Relaxed structures from a DFT study of interstitial O near the interface of Al2SiO5 on GaN(0001)

They can include metastable forms and reference structures, such as a clean host or a free molecule. Learned potentials proposed many of the starting structures, and made any amorphous part.

A periodic cell (Al30Ga75H4N75O77Si15, charge +2), relaxed in r2SCAN:
276
Lattice="11.4785 0 0 -0.4415 11.47 0 0.5053 -0.5656 23.5528" pbc="T T T"
N 3.6 0.894 0.02
N 0.458 1.697 0.037
N 10.199 7.863 0.033
N 7.201 8.626 0.033
N 0.968 10.232 0.023
N 2.715 3.893 0.081
N 8.099 5.546 0.073
N 9.36 10.89 0.073
O 2.187 6.716 0.232
Ga 8.436 0.738 0.501
Ga 5.38 1.505 0.506
Ga 7.564 3.734 0.546
Ga 10.65 3.007 0.632
Ga 4.515 4.505 0.588
Ga 9.883 6.018 0.621
Ga 6.756 6.824 0.619
Ga 0.4 8.521 0.648
Ga 5.843 9.88 0.563
Ga 2.805 10.546 0.608
Ga 2.255 2.127 0.682
Ga 3.929 7.576 0.708
Ga 8.882 9.113 0.72
Ga -0.373 11.443 0.718
Ga 1.379 4.996 0.787
N 8.468 0.691 2.481
N 5.393 1.447 2.483
N 7.599 3.743 2.514
N 0.566 8.331 2.544
N 5.845 9.886 2.53
N 2.294 2.177 2.61
N 10.687 2.982 2.582
N 4.511 4.498 2.558
N 9.837 6.039 2.573
N 6.735 6.81 2.577
N 3.669 7.565 2.608
N 8.946 9.103 2.633
N 2.759 10.608 2.561
N -0.35 11.383 2.631
N 1.427 5.244 2.66
Ga 6.717 0.193 3.179
Ga 3.648 0.918 3.209
Ga 8.908 2.467 3.178
Ga 5.841 3.224 3.171
Ga 2.779 3.959 3.248
Ga 8.053 5.522 3.189
Ga 4.985 6.26 3.225
Ga 1.891 7.054 3.208
Ga 10.269 7.816 3.235
Ga 7.156 8.597 3.213
Ga 4.094 9.365 3.226
Ga 1.003 10.122 3.241
Ga 9.345 10.902 3.23
Ga 0.526 1.704 3.258
Ga 11.117 4.753 3.261
N 6.723 0.183 5.135
N 8.928 2.465 5.131
N 5.839 3.229 5.126
N 8.053 5.527 5.144
N 3.633 0.928 5.161
N 0.54 1.697 5.198
N 2.755 3.979 5.183
N 11.14 4.757 5.186
N 4.959 6.282 5.16
N 1.872 7.063 5.157
N 10.274 7.831 5.174
N 7.16 8.594 5.161
N 4.077 9.356 5.168
N 0.99 10.119 5.18
N 9.366 10.892 5.171
Ga 11.574 -0.09 5.834
Ga 8.484 0.693 5.799
Ga 5.395 1.454 5.787
Ga 2.312 2.2 5.832
Ga 10.686 2.971 5.806
Ga 7.603 3.737 5.774
Ga 4.522 4.501 5.801
Ga 1.437 5.273 5.8
Ga 9.817 6.042 5.792
Ga 6.72 6.804 5.787
Ga 3.644 7.565 5.802
Ga 0.561 8.34 5.831
Ga 8.929 9.103 5.8
Ga 5.838 9.871 5.805
Ga 2.755 10.621 5.835
N 8.5 0.689 7.744
N 5.385 1.461 7.73
N 10.7 2.975 7.747
N 7.605 3.734 7.723
N 4.509 4.509 7.741
N 1.44 5.275 7.742
N 9.834 6.041 7.729
N 6.711 6.799 7.731
N 3.648 7.561 7.742
N 11.572 -0.097 7.794
N 2.308 2.2 7.79
N 0.572 8.356 7.781
N 8.936 9.094 7.75
N 5.832 9.868 7.751
N 2.751 10.614 7.79
Ga 8.056 5.531 8.323
Ga 6.722 0.198 8.352
Ga 3.647 0.921 8.421
Ga 0.526 1.694 8.406
Ga 8.939 2.474 8.384
Ga 5.829 3.244 8.375
Ga 2.755 4.003 8.403
Ga 11.157 4.759 8.366
Ga 4.949 6.28 8.412
Ga 1.894 7.054 8.398
Ga 10.278 7.825 8.372
Ga 7.161 8.582 8.37
Ga 4.073 9.324 8.432
Ga 9.354 10.871 8.427
Ga 0.995 10.138 8.48
N 8.076 5.548 10.242
N 6.715 0.226 10.271
N 8.95 2.491 10.338
N 5.819 3.264 10.315
N 11.17 4.756 10.311
N 1.901 7.052 10.323
N 10.311 7.811 10.311
N 7.152 8.568 10.309
N 3.643 0.915 10.383
N 0.505 1.692 10.362
N 2.744 4.006 10.365
N 4.944 6.26 10.363
N 4.073 9.297 10.381
N 9.315 10.858 10.402
N 0.984 10.172 10.486
Ga 5.406 1.465 10.946
Ga 2.29 2.206 10.89
Ga 7.6 3.795 10.864
Ga 9.832 6.037 10.868
Ga 6.72 6.778 10.904
Ga 0.589 8.325 10.946
Ga 5.843 9.885 10.898
Ga 8.442 0.715 10.967
Ga 10.7 3.006 10.983
Ga 1.434 5.3 10.968
Ga 8.912 9.029 11.003
Ga 11.491 -0.064 11.055
Ga 4.503 4.508 11.051
Ga 3.641 7.524 11.121
Ga 2.818 10.595 11.121
H 9.048 8.674 12.488
O 6.026 10.335 12.607
O 2.241 2.088 12.748
O 7.575 3.83 12.708
O 9.79 5.672 12.708
O 6.846 6.413 12.686
O 0.977 8.193 12.742
O 8.355 1.079 12.831
O 5.462 1.809 12.802
O 11.095 0.37 12.901
O 11.102 3.157 12.879
O 4.173 4.157 12.912
O 1.184 5.457 12.861
O 3.58 7.073 12.893
O 3.329 10.466 12.881
Al 7.12 2.256 13.41
Al 0.62 1.781 13.509
Al 11.141 4.83 13.491
Al 8.19 5.427 13.519
Al 3.873 2.241 13.599
Al 2.162 6.651 13.789
Al 9.517 0.182 13.882
O 8.152 10.084 14.006
Si 6.461 10.076 14.1
Si 0.565 8.832 14.17
Al 6.359 7.051 14.294
Si 4.296 4.764 14.442
O 1.347 10.215 14.429
Si 2.882 10.81 14.377
O 10.504 8.886 14.459
O 8.136 7.041 14.625
O 5.943 8.656 14.64
O 3.462 0.91 14.662
O 5.573 5.601 14.85
O 8.741 4.48 14.899
Al 8.851 8.631 14.859
O 7.137 2.402 15.079
O 4.112 3.251 15.133
O 2.952 5.493 15.081
O 1.167 7.549 15.063
O 6.496 -0.269 15.15
O 0.777 1.752 15.181
O 11.18 5.253 15.26
O 9.736 0.758 15.461
O 3.569 10.288 15.831
Si 9.757 4.766 16.043
Al 0.085 6.769 16.395
O 8.641 9.252 16.422
Al 5.633 -0.386 16.64
Al 1.078 0.894 16.585
Si 6.699 2.451 16.57
Al 3.699 2.373 16.725
O 5.344 1.516 16.839
O 10.09 3.394 16.902
Al 2.743 5 16.918
O 0.749 10.639 16.858
Al 9.507 1.376 17.006
O 1.708 3.522 16.992
O 9.704 6.13 16.966
O 6.606 3.902 17.216
O 2.709 1.011 17.304
O 1.476 6.192 17.334
O 11.175 8.175 17.361
Al 2.663 10.677 17.367
O 7.797 1.626 17.528
O 3.935 6.647 17.628
O 3.994 3.882 17.725
O 6.727 6.804 17.74
O 6.53 10.132 17.748
Al 11.683 3.268 17.767
Si 8.147 9.716 17.832
O 11.3 1.412 17.901
Si 0.391 9.459 17.929
O 2.035 9.1 18.128
O 9.361 -0.266 18.24
Al 8.445 6.758 18.233
O 4.213 10.821 18.202
Al 2.436 7.376 18.262
Si 5.327 6.925 18.503
Al 5.547 4.091 18.575
O 8.446 8.468 18.831
Al 10.755 0.146 19.247
Al 5.436 10.086 19.211
O 11.255 10.195 19.197
O 11.305 4.098 19.256
O 8.814 5.33 19.287
O 4.964 8.317 19.296
Al 7.522 1.72 19.366
O 9.136 2.554 19.495
O 5.367 5.599 19.537
O 6.199 2.832 19.635
Si 9.722 4.104 19.706
O 2.025 6.971 19.849
O 7.043 0.077 19.936
O 10.683 0.9 20.901
O 5.313 10.048 21.101
Si 2.442 6.4 21.236
O 1.765 -0.347 21.268
O 1.408 2.599 21.292
O 10.068 3.813 21.338
O 2.29 4.78 21.32
O 9.331 7.352 21.266
O 6.323 7.509 21.348
O 8.008 9.899 21.343
O 7.626 1.921 21.352
O 4.596 2.682 21.4
O 11.619 6.017 21.36
O 2.895 8.999 21.352
Al 9.409 2.127 21.517
Si 6.236 2.939 21.491
Al 0.421 4.25 21.508
O 6.724 4.478 21.492
Al 5.683 5.867 21.461
O 4.037 6.663 21.483
Al 4.609 8.434 21.5
O 0.217 8.654 21.458
Si 6.719 10.843 21.473
Al 0.834 1.012 21.729
Al 7.889 8.183 21.678
Al 3.028 3.24 21.778
Si 10.813 7.331 21.814
Si 1.498 9.616 21.792
H 4.054 0.327 22.552
H 8.572 4.99 22.605
H 9.869 10.254 22.606
N 1.967 6.905 22.921
N 7.158 -0.331 23.263
N 9.448 1.933 23.423
N 6.309 2.695 23.413
N 11.701 4.193 23.5
N 5.535 5.695 23.512
N 4.614 8.725 23.496

A periodic cell (Al30Ga75H4N75O77Si15, charge +2, net moment 2 μB), relaxed in r2SCAN:
276
Lattice="11.4785 0 0 -0.4415 11.47 0 0.5053 -0.5656 23.5528" pbc="T T T"
N 3.585 0.926 0.045
N 10.317 7.828 0.036
N 0.465 1.667 0.058
N 2.7 3.972 0.068
N 8.065 5.556 0.068
N 0.922 10.145 0.055
N 9.354 10.876 0.066
O 3.602 9.203 0.434
Ga 8.482 0.773 0.495
Ga 5.394 1.49 0.507
Ga 7.57 3.738 0.546
Ga 6.138 9.938 0.547
Ga 10.679 3.011 0.639
Ga 4.521 4.486 0.584
Ga 1.374 5.25 0.633
Ga 9.871 5.995 0.595
Ga 6.705 6.835 0.625
Ga 3.513 7.257 0.644
Ga 2.226 2.23 0.695
Ga 0.591 8.316 0.671
Ga 8.995 9.061 0.705
Ga -0.395 11.402 0.725
Ga 2.54 10.766 0.789
N 8.457 0.691 2.473
N 5.381 1.44 2.483
N 7.59 3.741 2.512
N 5.842 9.88 2.468
N 2.281 2.198 2.617
N 10.679 2.978 2.586
N 4.503 4.491 2.552
N 1.411 5.286 2.582
N 9.82 6.037 2.555
N 6.714 6.811 2.576
N 3.595 7.512 2.575
N 0.557 8.331 2.601
N 8.944 9.097 2.621
N -0.366 11.382 2.641
N 2.707 10.65 2.661
Ga 4.066 9.328 3.146
Ga 6.703 0.19 3.173
Ga 8.901 2.471 3.179
Ga 5.831 3.226 3.169
Ga 2.741 4.001 3.21
Ga 11.125 4.761 3.223
Ga 8.043 5.524 3.181
Ga 4.956 6.265 3.204
Ga 10.261 7.806 3.238
Ga 7.154 8.587 3.203
Ga 9.33 10.898 3.23
Ga 3.637 0.963 3.254
Ga 0.514 1.705 3.261
Ga 1.849 7.044 3.274
Ga 0.946 10.108 3.299
N 6.707 0.177 5.125
N 8.914 2.462 5.131
N 5.826 3.228 5.124
N 8.041 5.525 5.138
N 4.943 6.284 5.147
N 7.147 8.595 5.148
N 4.064 9.346 5.115
N 3.622 0.94 5.188
N 0.528 1.695 5.202
N 2.734 3.989 5.162
N 11.132 4.758 5.165
N 1.852 7.059 5.203
N 10.257 7.826 5.181
N 0.966 10.116 5.222
N 9.352 10.889 5.172
Ga 8.47 0.69 5.796
Ga 5.389 1.457 5.794
Ga 2.296 2.214 5.835
Ga 10.674 2.976 5.798
Ga 7.59 3.738 5.771
Ga 4.502 4.503 5.787
Ga 1.419 5.264 5.816
Ga 9.807 6.035 5.788
Ga 6.704 6.799 5.775
Ga 3.636 7.566 5.8
Ga 8.914 9.1 5.8
Ga 5.815 9.864 5.787
Ga 2.748 10.614 5.824
Ga 11.555 -0.084 5.851
Ga 0.537 8.335 5.857
N 8.487 0.685 7.742
N 5.376 1.46 7.733
N 10.687 2.975 7.743
N 7.593 3.732 7.721
N 4.494 4.507 7.733
N 9.824 6.037 7.73
N 6.698 6.795 7.722
N 3.636 7.56 7.741
N 5.816 9.864 7.737
N 11.558 -0.096 7.808
N 2.295 2.202 7.794
N 1.427 5.269 7.755
N 0.557 8.351 7.804
N 8.923 9.091 7.753
N 2.741 10.609 7.785
Ga 6.708 0.192 8.348
Ga 8.044 5.529 8.319
Ga 3.634 0.918 8.416
Ga 0.513 1.698 8.41
Ga 8.927 2.472 8.381
Ga 5.816 3.245 8.373
Ga 2.746 4.001 8.409
Ga 11.144 4.755 8.374
Ga 4.936 6.276 8.406
Ga 1.884 7.049 8.404
Ga 10.261 7.821 8.381
Ga 7.145 8.578 8.358
Ga 4.06 9.321 8.431
Ga 9.339 10.869 8.428
Ga 0.984 10.136 8.485
N 8.068 5.544 10.241
N 6.702 0.22 10.269
N 8.94 2.486 10.339
N 5.808 3.262 10.314
N 11.16 4.75 10.319
N 1.893 7.046 10.333
N 10.303 7.808 10.328
N 7.142 8.561 10.3
N 3.631 0.91 10.382
N 0.494 1.69 10.367
N 2.735 4.001 10.371
N 4.933 6.256 10.361
N 4.061 9.291 10.38
N 9.303 10.854 10.404
N 0.975 10.165 10.496
Ga 5.394 1.463 10.941
Ga 2.28 2.201 10.894
Ga 7.589 3.79 10.862
Ga 9.822 6.029 10.873
Ga 6.71 6.772 10.899
Ga 5.831 9.878 10.886
Ga 8.429 0.711 10.964
Ga 10.689 3.001 10.992
Ga 1.427 5.294 10.977
Ga 0.586 8.319 10.963
Ga 8.896 9.028 10.992
Ga 11.482 -0.067 11.056
Ga 4.494 4.505 11.055
Ga 3.636 7.518 11.127
Ga 2.81 10.591 11.122
H 9.021 8.678 12.486
O 6.03 10.299 12.599
O 7.568 3.824 12.707
O 9.787 5.671 12.713
O 6.837 6.408 12.683
O 8.34 1.067 12.831
O 5.452 1.806 12.8
O 2.231 2.083 12.753
O 0.99 8.175 12.765
O 11.085 0.366 12.903
O 11.095 3.153 12.891
O 4.16 4.158 12.917
O 1.181 5.452 12.872
O 3.579 7.066 12.902
O 3.32 10.452 12.882
Al 7.109 2.25 13.41
Al 0.612 1.774 13.519
Al 11.136 4.828 13.502
Al 8.184 5.419 13.517
Al 3.864 2.241 13.603
Al 2.153 6.659 13.796
Al 9.508 0.175 13.877
O 8.147 10.071 14.018
Si 6.455 10.062 14.095
Si 0.563 8.823 14.188
Al 6.346 7.042 14.291
Si 4.28 4.765 14.448
O 10.497 8.874 14.446
O 1.335 10.215 14.436
Si 2.873 10.805 14.375
O 8.124 7.025 14.621
O 3.459 0.902 14.658
O 5.942 8.649 14.657
O 8.763 4.471 14.887
O 5.564 5.593 14.854
Al 8.848 8.61 14.854
O 6.483 -0.262 15.121
O 7.13 2.409 15.078
O 4.094 3.251 15.134
O 2.947 5.508 15.1
O 1.162 7.549 15.096
O 0.774 1.726 15.193
O 11.199 5.25 15.276
O 9.726 0.748 15.456
O 3.562 10.281 15.83
Si 9.768 4.763 16.04
Al 0.098 6.763 16.438
O 8.673 9.198 16.433
Al 5.61 -0.359 16.603
Al 1.078 0.845 16.584
Si 6.692 2.454 16.57
Al 3.65 2.393 16.735
O 5.329 1.528 16.83
O 10.107 3.385 16.888
Al 2.765 5.031 16.948
O 0.763 10.593 16.879
Al 9.512 1.383 16.995
O 1.756 3.51 16.971
O 9.701 6.129 16.959
O 6.615 3.903 17.225
O 2.706 0.986 17.307
O 1.461 6.174 17.424
O 11.178 8.154 17.427
Al 2.667 10.647 17.381
O 7.802 1.631 17.522
Al 11.716 3.258 17.732
O 4.003 3.887 17.735
O 3.898 6.638 17.663
O 6.714 6.815 17.721
O 6.559 10.132 17.709
Si 8.172 9.709 17.823
O 11.314 1.406 17.892
Si 0.403 9.441 17.98
O 9.39 -0.278 18.214
Al 8.437 6.757 18.217
O 2.043 9.075 18.192
O 4.235 10.817 18.185
Al 2.409 7.335 18.411
Si 5.319 6.89 18.492
Al 5.55 4.073 18.583
O 8.436 8.463 18.846
Al 10.761 0.157 19.245
O 11.331 4.116 19.208
Al 5.497 10.12 19.157
O 11.266 10.209 19.228
O 8.818 5.329 19.267
O 4.957 8.31 19.285
Al 7.552 1.75 19.362
O 9.167 2.565 19.477
O 5.368 5.582 19.527
O 6.19 2.809 19.637
Si 9.754 4.117 19.671
O 7.165 0.084 19.912
O 2.143 7.018 20.043
O 10.688 0.903 20.904
O 5.403 10.038 20.997
O 9.473 7.286 21.244
O 6.439 7.429 21.221
Al 4.666 8.374 21.19
O 1.8 -0.362 21.318
O 7.657 1.951 21.344
O 1.422 2.557 21.296
O 10.11 3.85 21.302
O 2.369 4.705 21.252
O 8.072 9.846 21.343
O 4.61 2.536 21.426
O 0.309 8.64 21.438
Si 6.8 10.815 21.428
Al 9.435 2.159 21.514
Si 6.231 2.898 21.502
Al 0.475 4.215 21.51
O 6.673 4.446 21.508
Al 5.68 5.855 21.478
O 0.392 6.036 21.455
Si 2.412 6.33 21.469
O 4.066 6.672 21.512
O 3.018 9.068 21.466
Al 7.995 8.108 21.602
Al 0.838 0.981 21.748
Al 3.062 3.182 21.767
Si 10.941 7.315 21.833
Si 1.573 9.601 21.826
H 4.011 0.307 22.58
H 8.536 4.997 22.6
H 9.865 10.244 22.599
N 5.104 8.764 23.102
N 7.22 -0.299 23.22
N 9.47 1.956 23.417
N 6.316 2.677 23.422
N 2.286 6.468 23.37
N 11.679 4.16 23.478
N 5.479 5.72 23.53
N 7.828 8.004 23.534

A periodic cell (Al30Ga75H4N75O77Si15), relaxed in r2SCAN:
276
Lattice="11.4785 0 0 -0.4415 11.47 0 0.5053 -0.5656 23.5528" pbc="T T T"
N 3.501 1.071 0.035
N 10.344 7.832 0.048
N 7.365 8.525 0.009
N 0.438 1.677 0.061
N 2.69 4.018 0.074
N 8.104 5.516 0.069
N 0.877 10.174 0.059
N 9.326 10.87 0.076
Ga 8.425 0.732 0.502
Ga 5.352 1.438 0.502
Ga 7.567 3.713 0.544
Ga 3.703 7.375 0.487
Ga 6.033 9.791 0.548
Ga 10.662 3.021 0.644
Ga 4.528 4.442 0.58
Ga 1.413 5.33 0.629
Ga 9.889 6.004 0.603
Ga 6.728 6.791 0.604
Ga 2.174 2.307 0.713
Ga 0.627 8.339 0.667
Ga 9.005 9.051 0.725
O 3.906 9.88 0.703
Ga 11.039 11.419 0.736
Ga 2.454 10.899 0.778
N 8.447 0.704 2.482
N 5.366 1.441 2.487
N 7.585 3.741 2.513
N 3.62 7.561 2.473
N 5.903 9.871 2.512
N 2.254 2.249 2.632
N 10.671 3.001 2.592
N 4.503 4.498 2.551
N 1.416 5.327 2.58
N 9.822 6.049 2.563
N 6.726 6.807 2.565
N 0.564 8.358 2.598
N 8.961 9.101 2.641
N 11.523 -0.06 2.651
N 2.628 10.74 2.687
Ga 4.049 9.4 3.004
Ga 6.696 0.185 3.167
Ga 8.896 2.477 3.179
Ga 5.825 3.229 3.165
Ga 2.738 4.04 3.209
Ga 11.137 4.784 3.217
Ga 8.043 5.526 3.174
Ga 4.948 6.301 3.156
Ga 1.895 7.092 3.225
Ga 10.279 7.817 3.239
Ga 7.168 8.582 3.209
Ga 9.311 10.907 3.238
Ga 3.612 1.006 3.264
Ga 0.5 1.726 3.269
Ga 0.923 10.14 3.306
N 6.704 0.195 5.13
N 8.914 2.472 5.136
N 5.825 3.243 5.125
N 8.043 5.531 5.135
N 4.939 6.304 5.117
N 4.054 9.375 5.064
N 3.617 0.971 5.201
N 0.523 1.709 5.212
N 2.732 4.012 5.164
N 11.138 4.772 5.163
N 1.865 7.082 5.172
N 10.262 7.835 5.184
N 7.153 8.597 5.159
N 0.951 10.134 5.232
N 9.345 10.9 5.182
Ga 8.464 0.699 5.799
Ga 5.388 1.471 5.792
Ga 2.291 2.237 5.835
Ga 10.673 2.993 5.796
Ga 7.589 3.747 5.767
Ga 4.503 4.528 5.77
Ga 1.425 5.295 5.798
Ga 9.808 6.045 5.78
Ga 6.701 6.806 5.762
Ga 3.643 7.604 5.764
Ga 0.546 8.346 5.843
Ga 8.916 9.105 5.801
Ga 5.802 9.87 5.756
Ga 2.75 10.628 5.796
Ga 11.547 -0.071 5.857
N 8.487 0.695 7.748
N 5.376 1.474 7.736
N 10.685 2.989 7.746
N 7.593 3.742 7.722
N 4.495 4.522 7.724
N 1.427 5.288 7.746
N 9.823 6.046 7.724
N 6.697 6.802 7.713
N 3.639 7.577 7.723
N 5.813 9.875 7.723
N 11.552 -0.083 7.816
N 2.291 2.219 7.798
N 0.56 8.362 7.793
N 8.923 9.1 7.754
N 2.74 10.624 7.774
Ga 6.705 0.198 8.34
Ga 8.043 5.542 8.31
Ga 7.141 8.588 8.35
Ga 3.631 0.929 8.405
Ga 0.51 1.709 8.407
Ga 8.925 2.482 8.378
Ga 5.814 3.26 8.364
Ga 2.745 4.019 8.397
Ga 11.145 4.77 8.364
Ga 4.935 6.295 8.392
Ga 1.89 7.069 8.389
Ga 10.266 7.83 8.372
Ga 4.061 9.337 8.417
Ga 9.335 10.872 8.434
Ga 0.985 10.146 8.47
N 8.069 5.553 10.237
N 6.703 0.228 10.265
N 8.94 2.494 10.339
N 5.807 3.272 10.311
N 11.162 4.76 10.316
N 1.896 7.059 10.325
N 10.302 7.817 10.31
N 7.134 8.572 10.291
N 3.631 0.921 10.378
N 0.495 1.698 10.37
N 2.736 4.012 10.367
N 4.932 6.267 10.354
N 4.062 9.304 10.374
N 9.3 10.856 10.414
N 0.975 10.175 10.49
Ga 5.397 1.471 10.93
Ga 2.282 2.21 10.886
Ga 7.591 3.8 10.853
Ga 9.825 6.045 10.859
Ga 6.711 6.784 10.887
Ga 0.58 8.326 10.947
Ga 5.836 9.885 10.889
Ga 11.481 -0.063 11.05
Ga 8.431 0.714 10.961
Ga 10.69 3.01 10.984
Ga 4.495 4.516 11.044
Ga 1.429 5.307 10.962
Ga 8.897 9.016 11.009
Ga 3.637 7.529 11.115
Ga 2.811 10.598 11.111
H 8.986 8.629 12.485
O 6.016 10.334 12.601
O 7.568 3.831 12.703
O 9.79 5.674 12.706
O 6.835 6.407 12.675
O 8.347 1.081 12.831
O 5.454 1.813 12.794
O 2.235 2.088 12.751
O 0.972 8.18 12.757
O 11.088 0.37 12.905
O 11.099 3.157 12.892
O 4.162 4.164 12.914
O 1.187 5.455 12.867
O 3.575 7.079 12.896
O 3.311 10.457 12.878
Al 7.111 2.258 13.404
Al 0.615 1.775 13.515
Al 11.14 4.833 13.491
Al 8.187 5.428 13.506
Al 3.868 2.238 13.598
Al 2.158 6.655 13.794
Al 9.506 0.177 13.879
O 8.142 10.088 14.01
Si 6.456 10.073 14.089
Si 0.559 8.821 14.184
Al 6.351 7.044 14.28
Si 4.286 4.762 14.447
O 1.339 10.209 14.438
Si 2.877 10.801 14.375
O 10.499 8.886 14.464
O 8.127 7.033 14.615
O 5.94 8.65 14.63
O 3.466 0.9 14.658
O 5.568 5.596 14.849
Al 8.842 8.628 14.842
O 8.751 4.477 14.881
O 6.482 -0.281 15.148
O 7.126 2.391 15.075
O 4.102 3.247 15.13
O 2.956 5.507 15.102
O 1.159 7.54 15.087
O 0.793 1.715 15.188
O 11.197 5.24 15.268
O 9.738 0.742 15.46
O 3.56 10.27 15.832
Si 9.764 4.749 16.031
Al 0.104 6.746 16.439
O 8.651 9.224 16.418
Al 5.623 -0.397 16.637
Al 1.07 0.813 16.571
Si 6.686 2.417 16.569
Al 3.644 2.371 16.724
O 5.318 1.498 16.83
O 10.104 3.356 16.852
O 0.765 10.566 16.872
Al 9.505 1.363 17.001
O 1.765 3.505 16.957
Al 2.783 5.022 16.963
O 9.704 6.105 16.961
O 6.617 3.867 17.22
O 2.697 0.965 17.301
O 1.474 6.171 17.42
O 11.17 8.138 17.417
Al 2.665 10.627 17.384
O 7.787 1.58 17.515
Al 11.715 3.234 17.698
O 4.009 3.853 17.738
O 3.907 6.595 17.695
O 6.721 6.791 17.736
O 6.54 10.095 17.74
Si 8.16 9.686 17.828
O 11.314 1.381 17.877
Si 0.402 9.417 17.977
O 9.375 -0.294 18.235
Al 8.441 6.725 18.236
O 2.04 9.051 18.189
O 4.224 10.778 18.204
Al 2.425 7.317 18.435
Si 5.335 6.858 18.531
Al 5.562 4.018 18.59
O 8.46 8.436 18.826
Al 10.759 0.142 19.249
O 11.318 4.09 19.157
Al 5.464 10.05 19.206
O 11.268 10.197 19.217
O 8.825 5.288 19.265
O 4.964 8.264 19.32
Al 7.554 1.674 19.373
O 9.168 2.518 19.446
O 5.41 5.524 19.526
O 6.194 2.737 19.622
Si 9.76 4.069 19.66
O 7.106 0.02 19.939
O 2.109 7.003 20.054
O 10.704 0.88 20.904
O 5.355 9.985 21.062
O 9.461 7.284 21.247
O 1.816 -0.376 21.31
O 7.676 1.891 21.33
O 1.435 2.55 21.306
O 10.131 3.791 21.286
O 2.331 4.714 21.267
O 6.448 7.383 21.266
O 8.045 9.81 21.346
O 4.621 2.624 21.415
Al 4.676 8.338 21.397
O 0.285 8.641 21.435
Al 9.444 2.116 21.532
Si 6.264 2.873 21.507
O 6.783 4.395 21.453
Al 5.734 5.781 21.478
O 0.328 6.013 21.45
Si 2.455 6.34 21.475
O 4.103 6.581 21.451
O 2.986 8.987 21.532
Si 6.758 10.757 21.47
Al 0.475 4.221 21.555
Al 7.988 8.079 21.663
Al 0.856 0.972 21.753
Al 3.06 3.211 21.783
Si 10.929 7.307 21.842
Si 1.555 9.585 21.844
H 3.93 0.433 22.573
H 8.571 4.959 22.601
H 9.842 10.23 22.61
N 7.165 -0.383 23.246
N 2.354 6.535 23.349
N 5.019 8.367 23.312
N 9.46 1.922 23.426
N 6.328 2.621 23.408
N 11.703 4.172 23.502
N 5.547 5.582 23.486
